When SnScBa$_2$O$_6$ (space group Fm$\bar{3}$m) is calculated with DFT-LDA, the density of electronic states g(E) within roughly 0.2 eV on either side of the Fermi level is 0.789 states/eV per atom.
We ran rev-vdW-DF2 on SrSn5Te6 (space group C2/m) and found that its electron band mass is 0.13 m0.
When PtSn$_2$HfS$_8$ (space group C2/m) (-1.5% biaxial strain in the (100) plane) is calculated with HSE (remark: without LO-TO splitting), the highest optical phonon frequency at Γ is 347 cm^-1.
When Al$_7$As$_5$Sb$_2$ (space group R3m) (at 6 GPa) is calculated with HSE, the computed E$_{gap}$ is 0.90 eV.
We ran r²SCAN on CuLaSi (space group P6$_3$/mmc) (on the lattice of LaZnSi) and found that its density of electronic states g(E) within roughly 0.2 eV on either side of the Fermi level is 0.658 states/eV per atom.
When Zr$_2$N (space group I4$_1$/amd) is calculated with r²SCAN, the density of electronic states g(E) within roughly 0.2 eV on either side of the Fermi level is 0.401 states/eV per atom.
When Sc$_4$AsSe$_3$ (space group Cmmm) (+1% biaxial strain in the (001) plane) is calculated with PET-OMat-S (machine-learned potential), the energy relative to the unstrained structure is 1.648 meV/atom and the average in-plane stress (σ$_{xx}$ + σ$_{yy}$)/2 (tensile > 0) is 1.262 GPa.
When SrNaP (space group F$\bar{4}$3m) is calculated with DFT-LDA (remark: doubtful), the hole conductivity effective mass (directional harmonic mean) is 1.200 m0.